PBEsol predicts that a (110) surface slab of Ni3InAl2 (film thickness ~8 Å, plane indexed on the ordered lattice) has a work function of 4.68 eV. MACE-MPA-0 (machine-learned potential) predicts that ZnGe2O5 (space group C2/c) has an energy of formation of -1.72 eV/atom.